Calculated properties

Within r²SCAN+rVV10, a rearranged form of bare β-Si3N4(0001), after replacing 2 N by 3 O at 4.0 places per nm² (lateral cell area of 1.50 nm²) (remark: a rebuilt layer, which a real surface needn't reach) is found to have a highest occupied state of the slab's upper half relative to the vacuum level of -6.92 eV and an E_CBM − E_vac for the slab's top half of -2.24 eV.